Simulation summary

crystal & symmetry & system & functional & remark & onset of strong absorption (10 per μm) [eV] & reflectance at 589 nm [%] & refractive index at 589 nm & extinction coefficient at 589 nm & refractive index at 193 nm & extinction coefficient at 193 nm & observed \\
\hline
Ba$_2$AgLiTe$_2$F$_2$ & #115 & - & DFT-PBEsol & - & 2.837 & 24.17 & 2.934 & 0.039 & 1.230 & 1.329 & - \\
Ag$_2$CdSiS$_2$Se$_2$ & #5 & +1.6% isotropic strain within the (001) plane & r2SCANh & - & 3.226 & 20.58 & 2.653 & 0.131 & 2.152 & 1.441 & - \\
SrNiH$_6$ & #166 & - & r2SCAN+rVV10 & - & 2.998 & 17.93 & 2.469 & 0.000 & 1.514 & 0.798 & - \\
ilmenite-type CaSnO$_3$ & - & strained +0.75% in shear between [1$\bar{1}$00] and [11$\bar{2}$0] & DFT-r2SCAN & - & 4.714 & 9.976 & 1.923 & 0.000 & 2.080 & 0.436 & - \\
BaBi2PdO5 & P4/mbm & - & mTASK & - & 2.235 & 26.98 & 3.140 & 0.245 & 2.090 & 1.593 & - \\
Pb$_2$P$_2$O$_7$ & #12 & - & DFT-HSE06 & - & 5.497 & 8.845 & 1.847 & 0.000 & 2.345 & 0.579 & - \\
Ti2Hf2O7 & C2/m & - & DFT-r2SCAN & - & 4.784 & 11.68 & 2.036 & 0.061 & 2.451 & 0.925 & - \\
ZnSiO$_3$ & #62 & - & N12-SX & - & 7.451 & 8.494 & 1.823 & 0.000 & 2.038 & 0.002 & ZnSiO3 (amorphous): refractive index 1.65 (at 589 nm) \\
PbZrO$_3$ & #167 & strained +1.5% in shear between [1$\bar{1}$00] and [0001] & DFT-HSE06 & - & 4.485 & 16.12 & 2.342 & 0.000 & 2.921 & 1.518 & unstrained PbZrO3 (Pbam): refractive index 2.2 (at 589 nm, greatest principal value) \\
AlGeP & P3m1 & - & DFT-PBEsol & - & 2.161 & 38.61 & 4.242 & 0.397 & 1.084 & 2.629 & - \\
Ca$_2$RhZnO$_6$ & #12 & - & DFT-r2SCAN & - & 0.773 & 20.21 & 1.668 & 1.115 & 1.353 & 0.726 & - \\
RaPtCl6 & R-3m & - & DFT (LDA) & - & 2.377 & 21.29 & 2.704 & 0.149 & 2.026 & 0.473 & - \\
Be$_2$Zn$_2$STe$_3$ & #25 & P = 0.5 GPa & TASK & - & 3.943 & 19.09 & 2.552 & 0.000 & 2.818 & 2.533 & - \\
HCl$_3$ & #11 & - & DFT (LDA) & - & 2.702 & 16.34 & 2.351 & 0.106 & 2.429 & 0.406 & - \\
KNaZnCdSbP & #156 & - & DFT-PBEsol & - & 1.498 & 40.64 & 4.148 & 1.204 & 1.281 & 1.836 & - \\
Mg3Nb2O8 & C2/m & - & DFT-HSE06 & - & 6.417 & 9.935 & 1.921 & 0.000 & 2.737 & 0.149 & - \\
Sn4SO7 & R3 & - & DFT-r2SCAN & - & 3.309 & 17.98 & 2.449 & 0.220 & 2.102 & 0.905 & - \\
Rb$_2$NaCoH$_6$ & #164 & - & DFT-HSE06 & - & 5.061 & 6.525 & 1.686 & 0.000 & 1.561 & 0.693 & - \\
AgAuS & #46 & - & SCAN+rVV10 & doubtful: the cell isn't fully relaxed & 1.511 & 31.55 & 3.300 & 0.892 & 1.582 & 1.609 & - \\
O3-NaScO$_2$ & - & - & DD-RSH-CAM & - & 8.352 & 7.288 & 1.740 & 0.000 & 1.962 & 0.000 & - \\
NaCdF$_3$ & #161 & -1% strain applied along the [11$\bar{2}$0] axis & DFT-r2SCAN & - & 5.625 & 3.433 & 1.455 & 0.000 & 1.617 & 0.260 & - \\
CaLa$_2$ZrO$_6$ & #148 & - & DFT-PBEsol & - & 4.590 & 15.12 & 2.272 & 0.000 & 2.190 & 1.215 & - \\
LaMoN$_3$ & #40 & - & DFT-r2SCAN & - & 2.295 & 30.04 & 3.413 & 0.203 & 2.171 & 1.560 & - \\
Zn$_3$HgSe$_2$Te$_2$ & #38 & lattice fixed to that of Cd$_3$HgSe$_2$Te$_2$ & GAM & - & 1.680 & 34.64 & 3.421 & 1.179 & 1.491 & 2.104 & - \\